Formula & Space group & System & Method & Remark & net spin moment [μB/atom] \\
\hline
Ti₃Se₄ & No. 12 & - & DFT-r2SCAN & doubtful & 0.06 \\
MoFe₄Au & No. 216 & -1% biaxial strain in the (001) plane & TM & doubtful & 1.07 \\
MnCr₃Pt₁₂ & No. 229 & - & DFT-r2SCAN & - & 0.82 \\
Y₂MnZrS₆ & No. 146 & +0.8% biaxial strain in the (10-10) plane & DFT-r2SCAN & - & 0.50 \\